Calculated properties

Task: estimate the r²SCAN+rVV10 result for Er-substituted polar orthorhombic Hf0.5Zr0.5O2 with Er on 6.25% of cation sites and 1.56% of the O sites vacant to compensate it (clamped to the polar phase's (001) plane at 0% biaxial strain, in its own lowest orientation, one quasi-random Hf15Zr15Er2O63 cell).
Answer: average Bader charge per Er atom 2.20 e, average Bader charge per Hf atom 2.73 e, average Bader charge per Zr atom 2.69 e and average Bader charge per O atom -1.36 e